monoclinic HfO2, Si-N pair (Si_Hf–N_O), charge 0, spin 1/2, on the O site with 4 Hf at a mean 2.20 Å, about C1 symmetry, nucleus: O with 3 Hf at 2.06 to 2.15 Å, 2.39 Å from the atom with the most spin; DFT-HSE06 (remark: this charge is never the stable one); ¹⁷O hyperfine coupling (A_xx + A_yy + A_zz)/3 -51.2 MHz; anisotropic ¹⁷O hyperfine coupling constant b (A∥ = a + 2b) -25.0 MHz; C_Q(¹⁷O) -1.28 MHz; asymmetry parameter η 0.83; local spin population from Voronoi analysis 0.147 electrons; site-projected net spin of s character (PAW sphere) 0.007 electrons
alpha-quartz O2Si (#154), vacancy-C pair (v_Si–C_Si), charge -3, spin 1/2, about C1 symmetry, nucleus: O with 2 Si at 1.60 to 1.62 Å, part of the defect, 3.67 Å from the atom with the most spin; DFT-HSE06 (remark: HSE06, which gave the structure, may spread the hole too far); ¹⁷O hyperfine coupling (A_xx + A_yy + A_zz)/3 0.08 MHz; anisotropic ¹⁷O hyperfine coupling constant b (A∥ = a + 2b) -0.16 MHz; C_Q(¹⁷O) -5.74 MHz; asymmetry parameter η 0.24; local spin population from Voronoi analysis 0.000 electrons